First-principles data

missing O atom near the interface of amorphous Al$_{2}$O$_{3}$ with amorphous InGa$_{3}$Zn$_{2}$O$_{8}$, 1.2 Å from interface 2 in a-Al$_{2}$O$_{3}$, coordinated by 3 Al | TASK (remark: one site in one model; shallow levels aren't counted; a nearby site is lower; a lower state of another sort isn't counted; a lower structure may be missing) | stable charge across the gap of amorphous InGa3Zn2O8 2 e
an isolated pair of neutral Cu and Cd atoms, lowest electronic state found | scalar-relativistic r2SCAN | energy of the next electron configuration found above the lowest (0.4 Å apart) 0.18 eV | energy of the next electron configuration found above the lowest (0.45 Å apart) 0.27 eV | energy of the next electron configuration found above the lowest (0.5 Å apart) 0.02 eV | energy of the next electron configuration found above the lowest (0.7 Å apart) 0.73 eV | energy of the next electron configuration found above the lowest (0.8 Å apart) 0.14 eV | energy of the next electron configuration found above the lowest (0.9 Å apart) 0.70 eV
untwisted double-layer WS$_{2}$ with staggered AbA BcB stacking order, at 2 GPa vertical pressure, sites listed from the bottom up, capitals for anions | rev-vdW-DF2 with spin-orbit coupling (remark: not checked against measurements) | splitting of the top two valence bands at K 104 meV | mean electrostatic potential at the upper layer's atoms minus the lower's -87.9 mV
amorphous 1:1:4 indium-gallium-zinc oxide, Zn atom (bonded to 5 O; 2.68 Å from the defect) at interstitial H (charge +1; as a hydroxyl; nearest metals Zn at 2.4 Å, Ga at 2.5 Å, Zn at 2.7 Å, Zn at 2.7 Å and Zn at 2.7 Å) | HSE06 on r2SCAN geometries (remark: such values missed their lab check; a learned potential made the glass; includes a lasting rearrangement of the glass) | quadrupole coupling C_Q of ⁶⁷Zn -19.4 MHz
Mo(HF)(NH)F$_{4}$(ads) on β-Mo$_{2}$N(001) (Mo/N-term.) | rev-vdW-DF2 (remark: a bond is so stretched that an adsorbate may be little more than its pieces; some starts fell apart, so it may be short-lived) | net Bader charge on the adsorbate -1.29 e | work function change on adsorption (one adsorbate per 1.08 nm²) 0.86 eV | highest harmonic wavenumber of the adsorbate 3498 cm-1
Si–O bond cleavage in Si(OSiH$_{3}$)$_{3}$-OH (a cluster model of SiO$_{2}$) by H$_{2}$F$_{3}$⁻ in aqueous solution, 3 additional explicit water molecules, 1 M etchant, associative mechanism | r2SCAN-D4/SMD//B3LYP-D4 (remark: this method missed its lab check) | Gibbs energy barrier at 25 °C (largest rise from the reactants or any minimum reached first) 47.7 kJ/mol | log10 of the Eyring rate per bond in s⁻¹ (25 °C, 1 mol/L of etchant) 4.4
[Co(NH$_{3}$)$_{3}$(H$_{2}$O)$_{3}$]^3+ + NH$_{3}$ <=> [Co(NH$_{3}$)$_{4}$(H$_{2}$O)$_{2}$]^3+ + H$_{2}$O (aqueous) | LC-ωPBE-D3(BJ)/SMD//B3LYP-D4 with no outer waters (remark: the same calculation in ωB97M-V/SMD missed its lab check; the method's mean absolute error on like measurements is 8.8 log units; a species may have a lower form) | log10 of the binding constant at 25 °C 10.0
non-crystalline In-Zn oxide of metal composition In:Zn = 1:3, O atom (bonded to 3 Zn; to 5 Zn without the defect; 2.96 Å from the defect) at interstitial H (charge +1; as a hydroxyl; nearest metals Zn at 2.4 Å, Zn at 2.5 Å, Zn at 2.6 Å, In at 2.7 Å and Zn at 2.8 Å) | r2SCAN (remark: not checked against measurements; a learned potential made the glass; includes a lasting rearrangement of the glass; without the cell's charged background, about 0.2 eV higher per unit of positive charge; with the core hole its sign may differ) | initial-state O 1s binding-energy shift (relative to its element's mean in the defect-free film) -0.66 eV | initial-state O 1s binding-energy shift (relative to the same atom without the defect) -0.78 eV
B–Ar pair (neutral atoms, isolated), lowest-energy state found, zero impact parameter, as a function of c.m. collision energy | scalar-relativistic LDA (remark: not checked against measurements) | distance of closest approach (at 1 eV) 1.775 Å | distance of closest approach (at 3 eV) 1.495 Å | distance of closest approach (at 10 eV) 1.213 Å | distance of closest approach (at 30 eV) 0.981 Å | distance of closest approach (at 100 eV) 0.726 Å | distance of closest approach (at 300 eV) 0.480 Å
bare Cu(111), reaction Ru(EtCp)2 → Ru(EtCp)* + EtCp* (Ru(EtCp)2 = bis(ethylcyclopentadienyl)ruthenium) at a full inhibitor layer of hexanethiol (bound by HexSH → C6H13S* + ½ H2; 6.1 per nm²), 1.48 nm² cell, gas at 10 Pa | transition-state theory on optB88-vdW//r2SCAN+rVV10 (remark: not checked against measurements; from a constrained structure, not a true saddle; the final products' energy is unknown; the inhibitors move aside, over an unknown barrier; with estimated vibrations) | log10 of the net rate per site in s⁻¹, ignoring competing reactions (150 °C) -135.3 | log10 of the net rate per site in s⁻¹, ignoring competing reactions (250 °C) -109.6 | log10 of the net rate per site in s⁻¹, ignoring competing reactions (350 °C) -92.1
gaseous SnH2(NCO), name: dihydrido(isocyanato)tin | ωB97M-V//ωB97X-D3(BJ) (remark: not checked against measurements) | adiabatic ionization energy 7.76 eV
Si2ON2 in Cmc21, Ta on Si's site | DD-RSH-CAM (remark: spin-orbit coupling matters here, and is left out; less sure for a partly filled d or f shell; the host's gap may be too wide; this method missed its lab check) | transition level above valence band (+1/0) 4.66 eV | transition level below conduction band (+1/0) 3.45 eV
CHCHCCH adsorbed on Rh(211) | rev-vdW-DF2 (remark: this method missed its lab check) | formation energy (against CH4(g) and H2(g)) 3.51 eV
the reaction Ru(C6H6)(chd)* → Ru(C6H6)* + chd* on Ru(10-15), chd: 1,3-cyclohexadiene | harmonic transition-state theory on optB88-vdW//rev-vdW-DF2 (remark: the same calculation in rev-vdW-DF2 missed its lab check on barriers; the barrier may be too low, as DFT didn't follow the whole path; DFT didn't follow the whole path) | log10 of the forward rate constant in s⁻¹ (200 °C) 11.1 | log10 of the forward rate constant in s⁻¹ (300 °C) 11.4 | log10 of the forward rate constant in s⁻¹ (400 °C) 11.6 | log10 of the backward rate constant in s⁻¹ (300 °C, per site at unit coverages) -8.8 | log10 of the reaction probability per collision from the gas (300 °C) 0.0
tetragonal SnO$_{2}$ (P42/mnm) with 4.17% of the Sn atoms replaced by Mo (1.1×10²¹ cm⁻³), periodically repeated neutral dopants, lattice constants fixed at the undoped r2SCAN values, no SOC | HSE06 on r2SCAN geometries (remark: not checked against measurements) | theoretical band gap of the undoped host 2.828 eV
one Pd atom on free-standing pristine monolayer 1H-WSe2, at 2% biaxial tension, at the transition state for passing through | r2SCAN+rVV10 | distance from the sheet's mid-plane 1.55 Å | Bader charge of Pd -0.09 e | Hirshfeld moment of Pd 0.00 μB | net spin moment 0 μB | shortest Pd-Se distance 2.32 Å | shortest Pd-W distance 2.40 Å